{"formula": "HfZrTiGeO₈", "sg": "I4̄, #82", "case": "neutral Li at an interstitial site, 24 atoms per supercell", "xc": "PBE", "total magnetization of the cell [Bohr magnetons]": 1, "maximum site-projected spin moment [Bohr magnetons]": 0.391}
{"formula": "Na₂CoSnO₄", "sg": "C2/m, #12", "case": "neutral vacancy on the O sublattice (next to 2 Co, 3 Na and 1 Sn), 32 atoms per supercell", "xc": "PBE", "total magnetization of the cell [Bohr magnetons]": 12, "maximum site-projected spin moment [Bohr magnetons]": 2.492}
{"formula": "SnGeO₄", "sg": "Pmn2₁, #31", "case": "neutral vacancy on the Ge sublattice, 24 atoms per supercell", "xc": "PBEsol", "total magnetization of the cell [Bohr magnetons]": 4, "maximum site-projected spin moment [Bohr magnetons]": 0.603}
{"formula": "K2NaGaP2", "sg": "C2/c", "case": "neutral K interstitial, 24-atom cell", "xc": "PBEsol", "remark": "doubtful: the moment doesn't fit the electron count, so bands are partly filled on this k-mesh", "total magnetization of the cell [Bohr magnetons]": 0.527, "maximum site-projected spin moment [Bohr magnetons]": 0.033}
{"formula": "LiVO3", "sg": "R-3", "case": "Pb substituting for Li, 12.5% Pb", "xc": "PBE", "total magnetization of the cell [Bohr magnetons]": 1, "maximum site-projected spin moment [Bohr magnetons]": 0.675}
{"formula": "Zn₂InAl₃O₈", "sg": "Cm, #8", "case": "Li atom occupying a Zn lattice site (site 2 of 2), 1 of 4 replaced", "xc": "PBE", "total magnetization of the cell [Bohr magnetons]": 1, "maximum site-projected spin moment [Bohr magnetons]": 0.158}
{"formula": "Mg2TiSiO6", "sg": "R3", "case": "In substituting for Si, 1 in 4", "xc": "vdW-DF-C09", "total magnetization of the cell [Bohr magnetons]": 0.999, "maximum site-projected spin moment [Bohr magnetons]": 0.119}
{"formula": "Ge₃Si₃N₈", "sg": "R3, #146", "case": "Ga atom occupying a Ge lattice site, 1 of 6 replaced", "xc": "PBE", "total magnetization of the cell [Bohr magnetons]": 0.999, "maximum site-projected spin moment [Bohr magnetons]": 0.102}
{"formula": "SnSiO₄", "sg": "Cmmm, #65", "case": "N atom occupying an O lattice site (4-fold site), doped with 25% nitrogen", "xc": "mBJ", "total magnetization of the cell [Bohr magnetons]": 1, "maximum site-projected spin moment [Bohr magnetons]": 0.655}
{"formula": "Si₅GeN₈", "sg": "Cc, #9", "case": "Ga atom occupying a Si lattice site (site 2 of 5), 1 of 10 replaced", "xc": "PBEsol", "remark": "doubtful", "total magnetization of the cell [Bohr magnetons]": 0.499, "maximum site-projected spin moment [Bohr magnetons]": 0.124}
{"formula": "CdHgZnS₃", "sg": "P3m1, #156", "case": "Mn atom occupying a Zn lattice site, at a (0001) biaxial strain of +2% (ordered structure's axes), site fraction 1/4", "xc": "PBE", "total magnetization of the cell [Bohr magnetons]": 5, "maximum site-projected spin moment [Bohr magnetons]": 4.104}
{"formula": "Ba2CaMoO6", "sg": "I4/m", "case": "neutral Ba vacancy, 40-atom cell", "xc": "PBE", "total magnetization of the cell [Bohr magnetons]": 2, "maximum site-projected spin moment [Bohr magnetons]": 0.141}
{"formula": "monoclinic ferric phosphate", "case": "Co atom occupying a Fe lattice site, 1 of 4 replaced", "xc": "PBEsol", "total magnetization of the cell [Bohr magnetons]": 19, "maximum site-projected spin moment [Bohr magnetons]": 3.997}
{"formula": "MgZnO2", "sg": "R-3m", "case": "N substituting for O, under +2.4% of biaxial strain in the (0001) plane ({111} on the underlying cubic axes), 1 in 14", "xc": "WC", "total magnetization of the cell [Bohr magnetons]": 1, "maximum site-projected spin moment [Bohr magnetons]": 0.564}
{"formula": "Mg₂PCl", "sg": "R3m, #160", "case": "Te atom occupying a Cl lattice site, 1 of 7 replaced", "xc": "PBE", "remark": "doubtful: the moment doesn't fit the electron count, so bands are partly filled on this k-mesh", "total magnetization of the cell [Bohr magnetons]": 0.556, "maximum site-projected spin moment [Bohr magnetons]": 0.039}
{"formula": "alpha-Si3N4", "sg": "P31c", "case": "neutral N vacancy (site 2 of 4), 28-atom cell", "xc": "PBEsol", "total magnetization of the cell [Bohr magnetons]": 1, "maximum site-projected spin moment [Bohr magnetons]": 0.103}